Within r2SCAN+rVV10, VCoO4 [Cmcm] is found to have a net moment of 0.0 μB/atom.